First-principles data

When NaGdSiS4 [P212121] is calculated with r²SCAN, the density is 3.27 g/cc, the energy relative to competing phases is 14 meV atom⁻¹ and the cohesion energy is 4.62 eV atom⁻¹. We ran r²SCAN on NaCaSbO4 [Pmc21] and found that its density is 4.65 g/cc, its energy relative to competing phases is 10 meV atom⁻¹ and its cohesion energy is 4.68 eV atom⁻¹. When CrWO3 [R32] is calculated with r²SCAN+U, the density is 8.70 g/cc. When cubic cesium lithium molybdate is calculated with r²SCAN, the density is 3.34 g/cc, the energy relative to competing phases is 7 meV atom⁻¹ and the cohesion energy is 5.07 eV atom⁻¹. We ran PBE on YMnGa [P4/nmm] and found that its density is 5.83 g/cc, its energy relative to competing phases is 117 meV atom⁻¹, its cohesion energy is 3.91 eV atom⁻¹ and its DOS at E_F is 1.05 per eV per atom. When MnBeP [Pnma] is calculated with r²SCAN, the density is 4.41 g/cc, the energy relative to competing phases is 167 meV atom⁻¹, the cohesion energy is 3.73 eV atom⁻¹ and the DOS at E_F is 0.30 per eV per atom. When Cu2CdHfTe4 [P-42m] is calculated with r²SCAN, the density is 6.39 g/cc, the energy relative to competing phases is 33 meV atom⁻¹ and the cohesion energy is 3.56 eV atom⁻¹. We ran r²SCAN on spinel LiTi2O4 and found that its density is 3.76 g/cc, its energy relative to competing phases is -14 meV atom⁻¹, its cohesion energy is 6.28 eV atom⁻¹ and its DOS at E_F is 0.27 per eV per atom.